Relaxed structures from a DFT study of these cases:
- N on O's site with added F near the interface of amorphous HfO2 on amorphous In2O3
- N on O's site near the interface of amorphous HfO2 on amorphous In2O3

They can include metastable forms and reference structures, such as a clean host or a free molecule. Learned potentials proposed many of the starting structures, and made any amorphous part.

A periodic cell (FHf40In52NO157, charge +3, net moment 1 μB), relaxed in r2SCAN:
251
Lattice="11 0 0 0 11 0 0 0 26.2338" pbc="T T T"
O 10.877 9.438 0.043
Hf 7.733 8.113 0.213
O 9.519 7.131 0.29
O 5.844 9.466 0.252
O 10.965 4.494 0.425
Hf 5.552 5.449 0.363
In 1.804 5.563 0.42
In 9.783 0.167 0.563
O 1.071 0.747 0.555
O 7.723 0.845 0.695
O 3.849 6.388 0.692
O 2.709 3.595 0.984
O 2.678 9.514 1.174
In 0.75 2.772 1.284
In 5.768 0.322 1.379
In 4.372 8.311 1.352
O 3.794 1.183 1.582
O 6.486 7.225 1.702
O 8.661 9.352 1.676
O 9.896 1.899 1.83
In 7.956 2.849 2.007
In 10.655 8.36 1.954
O 1.397 7.095 2.063
O 5.574 4.607 2.159
In 2.132 0.088 2.45
O 6.12 2.005 2.602
In 4.212 2.985 2.691
O 1.123 4.924 2.851
O 8.355 4.703 2.976
O 1.365 1.945 3.21
O 0.213 10.17 3.196
O 5.695 10.165 3.249
In 6.68 5.889 3.427
O 4.143 7.689 3.407
In 7.528 9.117 3.367
In 2.68 6.266 3.563
In 10.214 5.335 3.685
O 9.897 7.415 3.697
In 10.252 1.339 3.84
O 8.248 1.982 4.049
O 3.476 4.395 4.204
O 2.76 10.558 4.444
In 6.397 0.94 4.553
O 4.385 1.968 4.65
O 10.428 3.377 4.598
In 1.553 3.482 4.639
O 7.127 7.546 4.581
In 4.419 9.153 4.869
O 7.966 10.411 4.931
O 6.465 4.943 5.35
In 0.875 9.853 5.26
In 8.348 3.538 5.498
O 0.815 5.359 5.485
O 1.725 6.491 5.471
O 10.654 0.587 5.73
In 9.011 7.521 5.668
In 4.859 3.681 5.831
O 9.187 5.468 5.813
F 2.462 8.614 5.979
In 3.257 0.867 6.147
O 6.723 2.356 6.214
O 5.185 10.701 6.185
O 1.816 2.53 6.462
O 10.408 8.907 6.464
O 4.775 7.883 6.607
In 8.992 10.533 6.699
In 6.196 6.306 7.044
O 7.665 7.916 7.235
In 10.629 4.977 7.327
O 4.348 5.181 7.283
In 2.93 6.819 7.284
O 9.554 3.073 7.376
O 4.227 2.339 7.457
N 1.887 10.723 7.503
In 0.228 1.683 7.553
In 6.013 1.336 7.859
In 5.799 9.294 7.942
O 1.669 5.118 8.068
O 7.431 10.761 8.116
O 10.153 0.106 8.409
O 10.211 6.684 8.433
In 2.96 3.588 8.53
O 7.364 5.165 8.579
In 0.343 9.178 8.624
O 1.864 7.75 8.78
O 4.718 10.912 8.98
O 5.954 7.596 9.149
In 8.283 7.187 9.159
O 1.505 2.128 9.318
In 8.633 3.429 9.337
In 2.632 0.257 9.567
O 6.619 2.392 9.573
O 10.523 4.295 9.644
In 0.858 6.078 9.789
O 9.536 8.902 9.752
In 8.637 10.82 10.023
In 6.018 4.541 10.115
O 4.029 4.191 10.177
O 1.275 9.997 10.516
O 9.343 1.814 10.634
In 5.592 0.78 10.823
O 6.681 9.977 10.849
In 0.339 2.924 11.03
O 7.836 4.269 11.245
O 7.904 7.303 11.244
In 5.666 7.99 11.205
O 3.605 1.051 11.27
O 3.544 7.426 11.345
O 1.626 4.759 11.459
O 0.42 7.161 11.496
O 5.721 5.872 11.741
In 9.655 8.295 11.854
In 1.954 8.612 11.914
In 3.643 5.398 11.975
O 9.009 10.329 12.102
In 8.249 2.598 12.414
O 6.691 1.211 12.485
O 1.002 1.676 12.717
O 10.214 3.715 12.771
In 7.654 5.812 12.761
In 3.114 2.135 12.954
In 0.223 5.536 12.98
O 4.376 3.707 13.132
In 10.556 0.07 13.235
O 5.749 8.73 13.212
In 7.16 10.277 13.227
O 0.131 9.079 13.328
O 9.469 6.77 13.439
O 2.996 9.078 13.654
O 9.286 1.614 13.987
O 7.185 3.546 14.134
O 1.475 4.108 14.242
O 3.973 6.093 14.203
O 3.698 1.019 14.586
Hf 0.108 2.711 14.586
O 6.694 6.063 14.586
O 0.806 6.599 14.719
Hf 4.478 8.105 14.725
O 8.599 9.214 14.711
Hf 5.354 4.362 14.813
In 2.24 10.511 14.905
O 6.907 0.4 15.14
O 0.503 0.597 15.103
Hf 10.301 7.994 15.086
Hf 2.384 5.556 15.54
Hf 7.935 2.268 15.584
O 9.665 3.693 15.621
O 1.054 8.885 15.816
O 3.548 3.896 15.926
O 6.042 8.415 15.93
Hf 4.932 0.668 16.211
O 5.889 2.651 16.236
O 3.798 9.804 16.154
O 9.225 6.55 16.271
O 3.235 7.27 16.319
Hf 7.116 6.872 16.442
Hf 8.085 10.149 16.473
O 9.158 0.883 16.561
O 0.888 2.5 16.583
O 5.669 5.39 16.713
O 10.114 9.394 16.843
Hf 9.388 4.766 17.297
Hf 0.094 0.832 17.399
O 1.711 5.108 17.388
O 8.032 3.261 17.453
Hf 2.314 8.575 17.503
O 6.269 10.756 17.464
O 3.663 1.228 17.626
Hf 2.566 3.179 17.651
O 7.878 8.419 17.717
O 1.529 10.46 17.858
Hf 6.237 4.021 18.001
O 7.641 5.649 18.241
O 0.675 7.552 18.195
O 4.394 3.489 18.559
O 10.6 4.482 18.804
Hf 9.918 8.634 18.808
O 8.513 10.407 18.785
O 1.5 1.717 18.943
O 10.085 1.583 19.034
Hf 6.591 9.695 19.109
O 3.2 9.095 19.252
Hf 2.944 0.213 19.382
Hf 1.205 5.856 19.394
O 5.864 7.861 19.387
O 3.144 6.34 19.559
O 2.137 3.934 19.654
O 9.073 7.209 19.899
O 4.996 10.77 19.881
Hf 0.24 2.953 20.135
O 6.146 4.474 20.09
Hf 7.158 6.406 20.223
O 10.502 9.891 20.252
Hf 8.955 0.601 20.423
Hf 4.1 3.685 20.532
Hf 4.057 7.686 20.546
O 7.221 1.795 20.594
O 0.527 7.413 20.712
O 3.671 1.719 20.787
O 7.211 10.228 21.041
O 0.288 4.912 21.206
O 1.933 10.76 21.2
O 9.594 2.483 21.341
O 8.444 5.133 21.289
Hf 5.643 0.78 21.529
O 5.495 6.648 21.534
Hf 0.848 9.111 21.745
Hf 7.467 3.486 21.824
Hf 9.906 6.531 21.854
O 1.104 2.469 21.994
O 3.214 4.735 22.008
O 7.821 7.577 22.006
O 2.804 8.068 22.071
O 5.388 2.848 22.152
O 9.337 0.108 22.366
O 10.024 8.517 22.669
O 4.268 10.907 22.714
Hf 2.478 1.046 22.816
Hf 8.063 9.542 22.878
Hf 1.323 4.426 23.015
O 6.479 4.763 23.22
Hf 10.249 1.768 23.268
O 0.634 6.427 23.261
Hf 6.516 6.778 23.403
O 6.795 0.306 23.498
O 8.234 2.781 23.511
Hf 4.466 4.37 23.626
O 6.176 8.811 23.639
O 0.818 0.564 23.799
O 3.025 2.79 23.822
O 1.173 9.001 23.842
O 9.182 6.263 23.917
O 10.781 3.628 24.022
O 4.581 6.406 24.022
Hf 2.647 7.294 24.006
O 2.504 5.2 24.533
Hf 5.04 10.285 24.508
Hf 10.482 7.828 24.704
O 8.589 9 24.817
O 3.14 0.367 24.87
O 9.366 1.104 24.994
O 3.556 8.861 24.966
Hf 7.435 1.749 25.067
In 9.387 4.691 25.305
O 4.974 3.867 25.54
O 6.866 6.54 25.469
O 5.489 1.107 25.557
O 1.305 7.345 25.633
Hf 1.79 10.026 25.569
In 3.576 2.182 25.862
O 7.821 3.575 26.18

A periodic cell (FHf40In52NO157, charge +3, net moment 1 μB), relaxed in r2SCAN:
251
Lattice="11 0 0 0 11 0 0 0 26.2338" pbc="T T T"
O 10.9 9.488 0.001
Hf 7.728 8.147 0.185
Hf 5.603 5.484 0.317
O 9.543 7.16 0.285
O 5.868 9.487 0.255
O 0.002 4.553 0.444
In 1.863 5.619 0.456
In 9.832 0.216 0.614
O 1.101 0.807 0.561
O 3.904 6.441 0.55
O 7.76 0.876 0.722
O 2.729 3.653 0.988
O 2.727 9.565 1.176
In 0.777 2.832 1.315
In 5.78 0.366 1.384
In 4.387 8.304 1.369
O 3.817 1.252 1.58
O 6.514 7.201 1.622
O 8.675 9.365 1.641
O 9.936 1.958 1.882
In 10.674 8.348 1.854
In 7.985 2.896 2.039
O 5.592 4.633 2.109
O 1.475 7.157 2.072
In 2.154 0.161 2.436
O 6.157 2.049 2.609
In 4.216 3.086 2.654
O 1.077 5.044 2.888
O 0.21 10.209 3.028
O 8.266 4.75 3.098
O 5.673 10.209 3.237
O 1.43 2.043 3.258
In 7.533 9.229 3.326
In 6.491 5.989 3.437
O 4.314 7.534 3.375
In 10.161 5.429 3.639
In 2.502 6.454 3.83
O 10.073 7.554 3.761
In 10.348 1.434 3.913
O 8.313 2.01 4.087
O 3.503 4.526 4.179
In 6.428 0.982 4.549
O 7.157 7.629 4.486
O 2.691 10.548 4.462
O 4.438 2.08 4.564
O 10.464 3.485 4.635
In 1.57 3.678 4.687
In 4.296 9.091 4.837
In 0.761 9.487 4.941
O 7.994 10.447 4.937
O 2.275 8.026 5.241
In 8.315 3.647 5.446
O 6.443 5.089 5.408
O 1.263 5.61 5.616
O 10.809 0.463 5.701
O 9.266 5.543 5.713
In 8.903 7.563 5.655
In 4.861 3.779 5.794
In 3.283 1.003 5.912
O 5.175 10.765 6.129
O 6.725 2.442 6.192
O 1.798 2.541 6.433
O 10.374 8.853 6.464
O 4.621 7.988 6.646
In 9.059 10.564 6.678
In 2.636 6.723 7.014
In 10.739 5.053 7.118
In 6.001 6.386 7.15
O 4.191 5.235 7.227
O 7.57 7.901 7.228
F 1.96 9.735 7.22
O 4.239 2.398 7.369
O 9.614 3.153 7.374
In 0.229 1.697 7.54
N 2.324 0.035 7.626
In 5.986 1.364 7.813
In 5.741 9.359 7.916
O 1.575 4.963 8.147
O 7.442 10.805 8.077
O 10.266 0.014 8.389
O 10.147 6.64 8.419
In 2.966 3.543 8.515
O 7.274 5.158 8.595
O 1.754 7.597 8.671
In 0.134 8.874 8.655
O 4.65 10.976 9.007
In 8.19 7.133 9.147
O 5.897 7.641 9.132
In 8.632 3.474 9.312
O 1.477 2.101 9.353
O 6.594 2.381 9.557
In 2.557 0.282 9.835
In 0.814 5.96 9.809
O 9.377 8.87 9.754
O 10.437 4.314 9.856
In 8.594 10.83 10
O 3.998 4.131 10.185
In 5.986 4.472 10.155
O 1.226 9.85 10.443
O 9.298 1.796 10.592
In 5.561 0.825 10.835
O 6.624 9.999 10.831
In 0.299 2.867 11.063
O 7.837 7.281 11.244
In 5.613 7.992 11.191
O 7.798 4.244 11.27
O 3.499 7.407 11.335
O 3.595 1.075 11.43
O 1.624 4.725 11.514
O 0.347 7.125 11.456
O 5.681 5.87 11.718
In 9.585 8.26 11.86
In 1.893 8.54 11.94
In 3.627 5.382 11.978
O 8.979 10.305 12.084
In 8.245 2.58 12.419
O 6.684 1.211 12.49
O 0.948 1.588 12.71
O 10.198 3.665 12.828
In 7.603 5.797 12.759
In 0.176 5.493 12.957
In 3.018 2.238 13.078
O 4.423 3.699 13.128
O 5.726 8.719 13.201
In 7.126 10.271 13.212
O 0.109 9.018 13.309
In 10.486 10.998 13.302
O 9.431 6.737 13.431
O 2.973 9.041 13.652
O 9.255 1.575 14.001
O 7.198 3.535 14.161
O 1.547 3.968 14.206
O 3.951 6.072 14.19
O 3.663 1.026 14.625
Hf 0.091 2.66 14.598
O 6.654 6.058 14.585
O 0.771 6.496 14.706
Hf 4.471 8.077 14.722
O 8.623 9.215 14.685
Hf 5.362 4.339 14.824
In 2.234 10.492 14.892
O 6.897 0.369 15.14
O 0.485 0.562 15.12
Hf 10.292 7.944 15.083
Hf 2.381 5.513 15.524
Hf 7.929 2.237 15.598
O 9.676 3.655 15.641
O 1.041 8.861 15.795
O 3.562 3.872 15.927
O 6.047 8.404 15.914
O 3.79 9.773 16.145
Hf 4.929 0.646 16.217
O 5.89 2.619 16.247
O 9.202 6.511 16.25
O 3.22 7.232 16.303
Hf 7.106 6.853 16.45
Hf 8.085 10.117 16.465
O 9.162 0.846 16.567
O 0.903 2.473 16.587
O 5.672 5.368 16.727
O 10.105 9.31 16.826
Hf 9.387 4.743 17.304
Hf 0.099 0.829 17.42
O 1.716 5.076 17.375
O 8.036 3.235 17.464
Hf 2.314 8.563 17.479
O 6.278 10.739 17.469
O 3.669 1.198 17.64
Hf 2.574 3.157 17.661
O 7.881 8.4 17.706
O 1.512 10.44 17.863
Hf 6.245 3.999 18.013
O 7.65 5.63 18.242
O 0.688 7.524 18.169
O 4.404 3.463 18.559
O 10.608 4.475 18.804
Hf 9.954 8.62 18.826
O 8.541 10.383 18.786
O 10.086 1.594 19.038
O 1.507 1.703 18.954
Hf 6.611 9.685 19.113
O 3.198 9.084 19.232
Hf 2.953 0.195 19.391
Hf 1.22 5.844 19.382
O 5.876 7.851 19.364
O 3.155 6.333 19.538
O 2.15 3.924 19.65
O 9.079 7.207 19.89
O 5.005 10.739 19.897
Hf 0.25 2.952 20.147
O 6.154 4.466 20.089
Hf 7.17 6.398 20.216
O 10.532 9.901 20.251
Hf 8.97 0.598 20.427
Hf 4.116 3.672 20.533
Hf 4.066 7.682 20.523
O 7.238 1.795 20.593
O 0.527 7.419 20.673
O 3.691 1.707 20.784
O 7.235 10.235 21.039
O 0.306 4.913 21.202
O 1.952 10.759 21.21
O 8.46 5.132 21.281
O 9.608 2.484 21.352
Hf 5.662 0.775 21.533
O 5.509 6.651 21.507
Hf 0.877 9.103 21.738
Hf 7.488 3.483 21.831
Hf 9.927 6.529 21.848
O 1.121 2.469 21.998
O 3.231 4.733 21.993
O 7.838 7.583 21.994
O 2.821 8.064 22.053
O 5.404 2.846 22.151
O 9.362 0.116 22.372
O 10.048 8.52 22.648
O 4.287 10.918 22.723
Hf 2.499 1.054 22.823
Hf 8.084 9.551 22.876
Hf 1.35 4.438 23.019
O 6.497 4.775 23.2
O 0.682 6.45 23.232
Hf 10.271 1.774 23.285
Hf 6.521 6.795 23.376
O 6.82 0.317 23.501
O 8.257 2.792 23.523
Hf 4.486 4.381 23.614
O 6.199 8.825 23.641
O 0.847 0.578 23.822
O 3.035 2.809 23.816
O 1.198 9.019 23.829
O 9.245 6.269 23.906
O 10.81 3.637 24.031
O 4.598 6.42 23.981
Hf 2.667 7.306 24.007
O 2.527 5.215 24.528
Hf 5.067 10.305 24.519
Hf 10.508 7.856 24.683
O 8.622 9.01 24.793
O 3.173 0.399 24.877
O 3.57 8.893 24.945
O 9.397 1.121 25.017
Hf 7.469 1.77 25.092
In 9.431 4.717 25.313
O 6.926 6.551 25.413
O 5.008 3.875 25.519
O 5.521 1.127 25.565
O 1.317 7.368 25.631
Hf 1.819 10.055 25.559
In 3.595 2.22 25.858
O 7.868 3.603 26.198

A periodic cell (FHf40In52NO157, charge +3, net moment 1 μB), relaxed in r2SCAN:
251
Lattice="11 0 0 0 11 0 0 0 26.2338" pbc="T T T"
O 10.893 9.48 0.002
Hf 7.72 8.145 0.182
O 5.859 9.486 0.25
Hf 5.578 5.491 0.309
O 9.533 7.155 0.283
O 10.988 4.549 0.45
In 1.851 5.613 0.458
O 3.884 6.448 0.55
In 9.822 0.205 0.616
O 1.088 0.804 0.555
O 7.752 0.861 0.719
O 2.718 3.649 0.985
O 2.716 9.565 1.171
In 0.764 2.825 1.311
In 5.765 0.364 1.373
In 4.375 8.306 1.376
O 3.804 1.252 1.577
O 6.49 7.217 1.629
O 8.66 9.354 1.647
O 9.923 1.948 1.889
In 10.662 8.34 1.857
In 7.978 2.893 2.03
O 5.579 4.633 2.101
O 1.455 7.138 2.075
In 2.136 0.157 2.426
O 6.152 2.044 2.597
In 4.208 3.086 2.647
O 1.075 5.022 2.897
O 8.272 4.763 3.038
O 0.198 10.197 3.022
O 1.416 2.035 3.249
O 5.627 10.2 3.223
In 7.481 9.216 3.307
In 6.506 5.967 3.425
O 4.273 7.529 3.377
In 10.154 5.402 3.622
In 2.473 6.447 3.843
O 10.069 7.529 3.755
In 10.33 1.432 3.917
O 8.297 2.039 4.102
O 3.498 4.511 4.186
In 6.413 0.993 4.537
O 7.133 7.618 4.479
O 2.662 10.556 4.46
O 4.442 2.077 4.556
O 10.473 3.471 4.656
In 1.576 3.641 4.696
In 4.264 9.079 4.827
O 7.935 10.452 4.912
In 0.73 9.503 4.952
O 2.238 8.035 5.259
O 6.461 5.063 5.4
In 8.317 3.634 5.499
O 1.301 5.577 5.629
In 8.893 7.551 5.624
O 10.751 0.435 5.695
O 9.276 5.536 5.697
In 4.863 3.768 5.794
In 3.293 0.973 5.899
O 5.099 10.755 6.125
O 6.707 2.422 6.217
O 1.782 2.372 6.39
O 10.326 8.867 6.452
O 4.617 7.956 6.626
In 8.964 10.553 6.676
In 2.669 6.713 7.016
In 10.748 5.071 7.114
In 6.023 6.378 7.143
F 2.612 9.983 7.139
O 4.22 5.208 7.24
O 7.585 7.867 7.215
O 4.19 2.358 7.362
O 9.61 3.2 7.379
In 0.18 1.678 7.54
In 5.955 1.361 7.841
In 5.626 9.359 7.949
N 1.557 10.476 7.973
O 1.587 4.933 8.141
O 7.314 10.743 8.071
O 10.001 0.194 8.382
O 10.191 6.663 8.411
In 2.978 3.528 8.557
O 7.299 5.166 8.601
In 0.152 8.845 8.581
O 1.814 7.594 8.674
O 4.555 0.001 9.027
In 8.214 7.156 9.129
O 5.882 7.641 9.125
O 1.458 2.111 9.342
In 8.644 3.479 9.333
O 6.584 2.383 9.569
O 9.415 8.901 9.717
In 0.856 5.963 9.807
In 2.529 0.312 9.857
O 10.441 4.344 9.875
In 8.547 10.845 9.998
O 4.018 4.153 10.195
In 6.003 4.495 10.157
O 9.287 1.821 10.637
O 1.191 9.914 10.567
O 6.597 10.016 10.828
In 5.526 0.841 10.86
In 0.286 2.878 11.072
O 7.856 7.307 11.217
In 5.618 8.008 11.188
O 7.8 4.258 11.284
O 3.506 7.417 11.341
O 3.568 1.141 11.442
O 0.369 7.129 11.45
O 1.642 4.728 11.518
O 5.695 5.895 11.718
In 9.615 8.276 11.827
In 3.644 5.396 11.993
In 1.906 8.544 11.964
O 8.973 10.302 12.075
In 8.235 2.591 12.438
O 6.681 1.208 12.498
O 0.938 1.603 12.708
In 7.614 5.831 12.749
O 10.198 3.681 12.847
In 0.18 5.502 12.947
In 3.003 2.28 13.114
O 4.445 3.712 13.13
O 5.734 8.718 13.205
In 7.134 10.272 13.22
In 10.506 0.013 13.256
O 0.104 9.023 13.315
O 9.44 6.755 13.414
O 2.981 9.046 13.671
O 9.259 1.57 14.003
O 7.201 3.525 14.178
O 1.572 3.943 14.201
O 3.956 6.077 14.193
O 3.662 1.033 14.634
Hf 0.088 2.658 14.6
O 6.667 6.056 14.582
O 0.773 6.485 14.703
Hf 4.477 8.079 14.73
O 8.61 9.199 14.696
Hf 5.376 4.339 14.829
In 2.234 10.498 14.905
O 6.9 0.367 15.147
O 0.48 0.559 15.11
Hf 10.292 7.948 15.075
Hf 2.387 5.511 15.525
Hf 7.934 2.23 15.609
O 9.679 3.649 15.651
O 1.044 8.854 15.797
O 3.57 3.872 15.93
O 6.051 8.401 15.924
Hf 4.932 0.646 16.221
O 9.209 6.507 16.247
O 3.794 9.773 16.153
O 5.895 2.616 16.259
O 3.224 7.228 16.308
Hf 7.116 6.851 16.449
Hf 8.086 10.112 16.469
O 9.164 0.84 16.573
O 0.908 2.465 16.586
O 5.68 5.369 16.726
O 10.11 9.309 16.827
Hf 9.39 4.742 17.308
Hf 0.102 0.823 17.418
O 1.717 5.072 17.375
O 8.04 3.232 17.475
Hf 2.315 8.558 17.482
O 6.279 10.734 17.473
O 3.673 1.198 17.646
Hf 2.577 3.153 17.661
O 7.886 8.394 17.712
O 1.519 10.437 17.859
Hf 6.248 3.997 18.016
O 7.653 5.63 18.244
O 0.689 7.52 18.175
O 4.405 3.466 18.561
O 10.612 4.47 18.807
Hf 9.951 8.614 18.823
O 8.54 10.377 18.788
O 10.089 1.586 19.038
O 1.507 1.698 18.955
Hf 6.609 9.679 19.115
O 3.196 9.077 19.239
Hf 2.953 0.19 19.391
Hf 1.221 5.839 19.385
O 5.875 7.846 19.37
O 3.159 6.323 19.544
O 2.15 3.918 19.651
O 9.084 7.197 19.892
O 5.003 10.734 19.898
Hf 0.251 2.945 20.147
O 6.156 4.462 20.091
Hf 7.171 6.394 20.218
O 10.532 9.892 20.249
Hf 8.969 0.593 20.427
Hf 4.115 3.669 20.534
Hf 4.066 7.675 20.53
O 7.236 1.789 20.592
O 0.533 7.41 20.681
O 3.689 1.704 20.785
O 7.233 10.229 21.039
O 0.306 4.906 21.205
O 1.951 10.753 21.211
O 8.46 5.127 21.284
O 9.607 2.479 21.35
Hf 5.66 0.77 21.533
O 5.508 6.642 21.515
Hf 0.875 9.097 21.738
Hf 7.487 3.477 21.829
Hf 9.927 6.522 21.848
O 1.118 2.462 22
O 3.229 4.73 21.996
O 7.835 7.58 21.991
O 2.821 8.055 22.06
O 5.403 2.841 22.151
O 9.36 0.109 22.37
O 10.045 8.514 22.648
O 4.284 10.912 22.721
Hf 2.498 1.048 22.821
Hf 8.081 9.545 22.874
Hf 1.347 4.43 23.022
O 6.498 4.765 23.206
O 0.672 6.44 23.24
Hf 10.269 1.767 23.285
Hf 6.528 6.785 23.379
O 6.816 0.308 23.497
O 8.256 2.779 23.519
Hf 4.486 4.375 23.613
O 6.196 8.814 23.644
O 0.845 0.568 23.82
O 3.032 2.804 23.815
O 1.193 9.01 23.829
O 9.229 6.265 23.905
O 10.806 3.63 24.034
O 4.603 6.41 23.996
Hf 2.665 7.299 24.012
O 2.523 5.209 24.529
Hf 5.062 10.297 24.517
Hf 10.501 7.849 24.683
O 8.617 9.007 24.793
O 3.168 0.394 24.876
O 3.563 8.889 24.944
O 9.396 1.11 25.016
Hf 7.467 1.759 25.088
In 9.422 4.712 25.31
O 6.923 6.543 25.422
O 4.998 3.873 25.522
O 5.515 1.125 25.558
O 1.31 7.362 25.632
Hf 1.809 10.052 25.553
In 3.586 2.216 25.855
O 7.868 3.584 26.188

A periodic cell (FHf40In52NO157, charge +4), relaxed in r2SCAN:
251
Lattice="11 0 0 0 11 0 0 0 26.2338" pbc="T T T"
O 7.81 3.731 0.016
O 9.551 7.128 0.226
Hf 7.734 8.144 0.186
O 5.885 9.454 0.272
Hf 5.733 5.401 0.378
In 1.855 5.641 0.415
O 0.039 4.538 0.453
In 9.855 0.258 0.606
O 1.105 0.816 0.612
O 3.984 6.341 0.58
O 7.774 0.948 0.74
O 2.786 3.644 1.031
O 2.74 9.616 1.125
In 4.305 8.284 1.205
In 5.818 0.337 1.406
In 0.833 2.876 1.455
O 3.835 1.201 1.631
O 8.734 9.396 1.578
O 6.685 7.102 1.661
In 10.74 8.299 1.817
O 9.975 1.976 1.924
O 1.433 7.108 2.033
In 8.009 2.875 2.056
O 5.623 4.598 2.198
In 2.178 0.071 2.492
O 6.18 2.021 2.658
In 4.253 3.019 2.7
O 1.11 4.685 2.967
O 0.261 10.084 3.065
O 8.364 4.681 3.18
O 5.863 10.173 3.237
O 4.239 7.602 3.273
In 7.738 9.103 3.317
O 1.448 1.867 3.376
In 6.642 5.932 3.465
In 2.634 6.274 3.477
O 9.748 7.502 3.645
In 10.273 5.407 3.691
In 10.353 1.419 3.946
O 8.344 1.964 4.097
O 3.517 4.476 4.261
In 6.504 0.914 4.541
O 2.763 10.189 4.544
O 4.399 1.96 4.599
O 6.949 7.681 4.578
In 1.6 3.564 4.715
In 4.705 9.03 4.732
O 10.493 3.459 4.801
O 8.079 10.362 4.934
In 0.754 9.521 5.021
O 6.455 5.016 5.406
O 0.821 5.89 5.434
O 1.804 7.024 5.396
In 8.353 3.589 5.472
O 10.797 0.413 5.698
In 8.87 7.512 5.655
In 4.891 3.675 5.82
O 9.201 5.5 5.843
In 3.345 0.822 5.981
O 5.297 10.668 6.113
O 6.741 2.38 6.169
O 10.378 8.773 6.438
O 1.865 2.607 6.509
O 4.586 7.92 6.581
In 9.064 10.506 6.705
In 6.092 6.309 7.119
F 1.844 9.622 7.151
In 10.636 4.96 7.281
O 4.307 5.151 7.298
In 2.898 6.738 7.307
O 7.579 7.888 7.257
O 4.278 2.31 7.392
O 9.592 3.015 7.394
N 2.106 0.074 7.527
In 0.316 1.564 7.536
In 6.048 1.313 7.804
In 5.782 9.297 7.915
O 1.629 5.042 7.991
O 7.473 10.752 8.129
O 10.242 10.942 8.404
In 2.934 3.49 8.461
O 10.2 6.661 8.479
O 7.329 5.132 8.59
In 0.169 8.842 8.672
O 1.844 7.593 8.829
O 4.737 10.9 8.95
O 5.848 7.564 9.099
In 8.222 7.098 9.171
In 8.647 3.395 9.314
O 1.515 2.081 9.364
O 6.618 2.356 9.541
In 2.621 0.203 9.644
O 10.525 4.242 9.692
In 0.866 5.921 9.822
O 9.397 8.829 9.784
In 8.689 10.806 10.01
O 3.976 4.114 10.139
In 5.978 4.435 10.107
O 1.25 9.845 10.372
O 9.333 1.779 10.605
In 5.589 0.757 10.762
O 6.573 9.9 10.899
In 0.334 2.827 11.06
O 7.812 4.214 11.232
O 7.831 7.25 11.244
In 5.608 7.926 11.176
O 3.619 0.926 11.316
O 3.504 7.376 11.332
O 1.616 4.71 11.495
O 0.349 7.094 11.465
O 5.679 5.809 11.694
In 9.589 8.239 11.879
In 1.88 8.549 11.867
In 3.62 5.338 11.963
O 8.944 10.284 12.086
O 6.661 1.207 12.434
In 8.253 2.553 12.398
In 7.616 5.752 12.73
O 1.042 1.679 12.761
O 10.186 3.666 12.779
In 3.101 2.101 12.934
In 0.183 5.496 12.988
O 4.384 3.653 13.109
O 5.758 8.615 13.229
In 7.049 10.26 13.153
O 0.135 8.987 13.304
O 9.422 6.728 13.447
O 3.001 9.038 13.563
In 10.193 10.794 13.665
O 9.24 1.595 14.007
O 7.172 3.465 14.145
O 1.454 4.101 14.243
O 3.924 6.06 14.167
Hf 0.126 2.658 14.538
O 6.637 5.966 14.543
O 3.673 0.964 14.567
O 8.755 9.357 14.644
Hf 4.384 8.064 14.695
Hf 5.334 4.267 14.806
O 0.782 6.527 14.757
In 2.185 10.471 14.779
O 6.878 0.339 15.105
Hf 10.351 7.911 15.143
O 0.478 0.586 15.153
Hf 2.387 5.501 15.533
Hf 7.925 2.213 15.599
O 9.656 3.596 15.641
O 6.149 8.4 15.715
O 1.01 8.968 15.792
O 3.543 3.834 15.906
O 3.77 9.754 16.091
Hf 4.896 0.644 16.194
O 5.867 2.587 16.23
O 9.134 6.434 16.2
O 3.258 7.225 16.311
Hf 7.093 6.752 16.379
Hf 8.031 10.089 16.463
O 9.164 0.774 16.571
O 0.923 2.514 16.562
O 5.648 5.319 16.701
O 9.845 8.998 16.939
Hf 9.369 4.704 17.288
Hf 0.093 0.911 17.437
O 1.763 5.077 17.398
Hf 2.285 8.622 17.376
O 8.011 3.202 17.471
O 6.255 10.774 17.47
O 3.584 1.138 17.603
O 7.579 8.402 17.591
Hf 2.573 3.153 17.663
Hf 6.234 3.981 18.026
O 1.278 10.386 18.023
O 0.754 7.486 18.108
O 7.629 5.622 18.22
O 4.409 3.398 18.562
O 10.616 4.498 18.777
O 8.547 10.297 18.817
O 10.041 1.645 19.034
O 1.481 1.734 18.954
Hf 10.174 8.666 18.981
Hf 6.584 9.729 19.136
O 3.18 9.114 19.162
Hf 1.247 5.857 19.347
Hf 2.912 0.208 19.415
O 5.846 7.902 19.364
O 3.179 6.308 19.588
O 2.145 3.933 19.653
O 9.021 7.328 19.83
O 4.97 10.764 19.914
O 6.123 4.512 20.077
Hf 0.226 2.997 20.151
Hf 7.151 6.444 20.193
Hf 8.95 0.622 20.441
O 10.534 10.044 20.382
Hf 4.1 3.711 20.534
Hf 4.038 7.739 20.491
O 7.214 1.845 20.587
O 0.45 7.559 20.567
O 3.672 1.739 20.792
O 7.207 10.294 21.058
O 0.296 4.989 21.168
O 8.454 5.185 21.237
O 1.965 10.799 21.236
O 9.588 2.533 21.354
Hf 5.636 0.828 21.537
O 5.496 6.719 21.475
Hf 7.473 3.536 21.823
Hf 9.896 6.593 21.837
Hf 0.886 9.169 21.785
O 1.104 2.533 22.003
O 3.21 4.751 22.001
O 7.831 7.617 21.99
O 2.794 8.124 22.02
O 5.386 2.891 22.15
O 9.297 0.2 22.41
O 10.033 8.58 22.652
O 4.277 10.965 22.738
Hf 2.49 1.119 22.843
Hf 8.068 9.603 22.892
Hf 1.325 4.5 23
O 0.7 6.542 23.149
O 6.47 4.838 23.164
Hf 10.248 1.849 23.298
Hf 6.473 6.853 23.357
O 6.801 0.374 23.542
O 8.215 2.85 23.53
Hf 4.465 4.422 23.625
O 6.178 8.883 23.619
O 0.823 0.644 23.823
O 3.036 2.846 23.846
O 1.21 9.088 23.833
O 9.275 6.304 23.88
O 4.548 6.476 23.908
O 10.774 3.727 24.011
Hf 2.653 7.356 23.977
O 2.504 5.261 24.518
Hf 5.059 10.349 24.521
Hf 10.502 7.908 24.665
O 8.608 9.036 24.794
O 3.165 0.439 24.874
O 9.382 1.217 25.043
O 3.579 8.906 24.976
Hf 7.445 1.831 25.1
In 9.449 4.812 25.374
O 6.875 6.594 25.389
O 5.043 3.878 25.509
O 5.518 1.13 25.617
O 1.31 7.389 25.588
Hf 1.803 10.118 25.576
In 3.603 2.229 25.895
O 10.893 9.509 26.211
